DFT results

binary-encounter-Bethe (BEB) theory on Hartree-Fock orbitals with an ωB97M-V threshold run on gaseous GeN, name: germanium mononitride (remark: not checked against measurements) finished: energy of the electron-impact ionisation cross-section maximum = 64 eV
binary-encounter-Bethe (BEB) theory on Hartree-Fock orbitals with an ωB97M-V threshold run on gaseous c-C5F8, name: octafluorocyclopentene (remark: not checked against measurements) finished: energy of the electron-impact ionisation cross-section maximum = 122 eV
binary-encounter-Bethe (BEB) theory on Hartree-Fock orbitals with an ωB97M-V threshold run on gaseous SnH3F, name: fluorotrihydridotin (remark: not checked against measurements) finished: energy of the electron-impact ionisation cross-section maximum = 73 eV